First-principles data

r2SCAN meta-GGA run on amorphous In-Zn oxide (In:Zn = 1:3), O atom (bonded to 1 In and 3 Zn; 3.77 Å from the defect) at an O vacancy (charge +2; the missing O was bonded to 4 Zn; nearest metals Zn at 1.8 Å, Zn at 1.9 Å, Zn at 2.0 Å, Zn at 2.1 Å and Zn at 3.0 Å) (remark: such values missed their lab check; a learned potential made the glass) finished: ¹⁷O quadrupole coupling constant (C_Q) = -2.58 MHz, η (EFG) = 0.44
r2SCAN meta-GGA run on PtAl₂ (Fm3̄m), fluorite, sheared on the (111) plane in the [1̄1̄2] direction, all other stresses relaxed to zero (remark: not checked against measurements; in r2SCAN an instability sets in before the peak) finished: engineering shear strain γ at the ideal shear strength = 11.8 %